We ran DFT-PBEsol on SrIn₂ [P6/mmm, #191] and found that its incompressibility is 36 GPa.